crystal & case & method & out-of-plane displacement of outer thallium atoms (positive away from the slab centre) [Å] \\
\hline
B2 TmTl (111) surface & terminated by half a layer of Tl over Tm & r2SCAN meta-GGA & -0.13 \\